{"compound": "amorphous InGaZnO4 (cooled at 270 K/ps)", "system": "11 O atoms (those within 4 Å of the defect) at an O vacancy (charge +2; the missing O was bonded to 1 In and 2 Zn; nearest metals Zn at 2.6 Å, Zn at 2.7 Å, In at 3.1 Å, Zn at 3.5 Å and Ga at 3.6 Å)", "method": "DFT-r2SCAN", "remark": "not checked against measurements; a learned potential made the glass; includes a lasting rearrangement of the glass; without the cell's charged background, about 0.2 eV higher per unit of positive charge", "mean initial-state O 1s binding-energy shift (relative to the same atoms without the defect) [eV]": 0.15}
{"compound": "In-Ga-Zn oxide (amorphous, 2:1:1 metal atomic ratio)", "system": "99 O atoms, undefected host, quenched structure no. 6", "method": "DFT-r2SCAN", "remark": "not checked against measurements; a learned potential made the glass", "mean initial-state O 1s binding-energy shift (of the 3 bonded to 2 Ga and 1 Zn, relative to the mean of all) [eV]": 0.38, "mean initial-state O 1s binding-energy shift (of the 15 bonded to 2 In and 1 Ga, relative to the mean of all) [eV]": -0.15, "mean initial-state O 1s binding-energy shift (of the 13 bonded to 2 In, 1 Ga and 1 Zn, relative to the mean of all) [eV]": 0.05, "mean initial-state O 1s binding-energy shift (of the 4 bonded to 2 In and 1 Zn, relative to the mean of all) [eV]": -0.17, "mean initial-state O 1s binding-energy shift (of the 6 bonded to 2 In and 2 Zn, relative to the mean of all) [eV]": 0.28, "mean initial-state O 1s binding-energy shift (of the 7 bonded to 3 In, relative to the mean of all) [eV]": -0.43}
{"compound": "non-crystalline In-Ga oxide of metal composition In:Ga = 3:1", "system": "10 O atoms (those within 4 Å of the defect) at interstitial H (charge -1; as H on metal; nearest metals In at 1.9 Å, In at 2.0 Å, Ga at 2.8 Å, Ga at 3.2 Å and In at 3.4 Å)", "method": "DFT-r2SCAN", "remark": "not checked against measurements; a learned potential made the glass; usually not the lowest form at this charge; without the cell's charged background, about 0.2 eV higher per unit of positive charge", "mean initial-state O 1s binding-energy shift (relative to the same atoms without the defect) [eV]": -0.15}